Simulation summary

| Formula | Symmetry | System | Functional | Remark | Result |
|---|---|---|---|---|---|
| W2O3(PO4)2 | Pnma, #62 | interstitial Li | DD-RSH-CAM | further charges may be stable | charge-state transition level (+/0) referenced to the VBM 4.29 eV; charge-state transition level (+/0) under the CBM 1.45 eV |
| monoclinic hafnium oxide | - | Lu-Al pair (Lu_Hf–Al_Hf) | HSE06 | the host may rearrange around Al_Hf–Lu_Hf(+1); a lower state of Al_Hf–Lu_Hf(+1) may be missing | total magnetization for charge state q = +1 1 Bohr magnetons |
| HgCd2O3 | R-3m, #166 | Cd interstitial | r2SCAN with HSE06 band edges | further charges may be stable | charge-state transition level (2+/+) referenced to the VBM 1.24 eV; charge-state transition level (2+/+) under the CBM 0.07 eV; charge-state transition level (+/0) referenced to the VBM 1.30 eV; charge-state transition level (+/0) under the CBM 0.02 eV |
| CsCuS4 | P212121 | S vacancy, site 4a at 0.18 0.9 0.1, in the growth that favours it most | r2SCAN+rVV10 with HSE06 band edges | further charges may be stable | midgap formation energy 0.81 eV |
| hexagonal barium aluminate | P63, #173 | (0001)-oriented surface, top layer 3 Al, then AlO3, from the bulk band edges | HSE06 | - | ionisation energy 7.31 eV |
| SrB2S4 | P21/c, #14 | N atom occupying a S lattice site, 4e site (0.47, 0.2, 0.06) | r2SCAN with HSE06 band edges | - | charge-state transition level (0/−) referenced to the VBM 0.78 eV; charge-state transition level (0/−) under the CBM 3.04 eV |
| rock salt scandium nitride | Fm-3m, #225 | (100)-oriented surface, top layer ScN, then ScN | r2SCAN | - | isotropic surface stress f (tensile positive) 3.1 N/m |
| Nb2CAs MAX phase | - | (0001)-oriented surface, top layer half a plane of As, then Nb | r2SCAN | - | work function φ 5.43 eV |
| disilicon dinitride oxide | Cmc21, #36 | Cl atom occupying a N lattice site, growth conditions giving the lowest defect formation energy | r2SCAN with HSE06 band edges | - | formation energy at the VBM for charge state +2 -0.38 eV; formation energy at the VBM for charge state 0 5.02 eV; formation energy at the VBM for charge state -1 9.11 eV; formation energy at the VBM for charge state -2 13.68 eV; formation energy at the VBM for charge state -3 20.76 eV |
| rhombohedral lanthanum gallate | - | neutral Ga vacancy defect, μ_Ga at the Ga-rich limit | r2SCAN | - | E_f 9.07 eV |
| AgIn3P2Se2 | P-4m2, #115 | F atom occupying a Se lattice site | r2SCAN+rVV10 with HSE06 band edges | further charges may be stable | charge-state transition level (+/−) referenced to the VBM 0.90 eV; charge-state transition level (+/−) under the CBM 0.04 eV |
| Ba5Au2In | I4/mcm, #140 | - | r2SCAN | - | volume 40.4 Å³ per atom |
| TeO3 | C2/m | - | r2SCAN+rVV10 | - | E_exfol 16.6 meV Å⁻²; per-atom exfoliation energy 48 meV per atom; monolayer ionization potential 9.63 eV |
| TeSeO | P21/m, #11 | (001)-oriented surface, top layer Se, then Te | r2SCAN+rVV10 | - | specific surface energy 0.20 J/m^2 |
| Fe4Al3B2 | P4/mmm, #123 | Al/Fe site exchange, charge: 0 | r2SCAN | - | E_f (close antisite pair) 1.42 eV |
| InSiS3 | P-31m | (0001) surface, ending in 3 S over Si, from the bulk band edges | r2SCAN+rVV10 | - | ionisation energy 6.38 eV |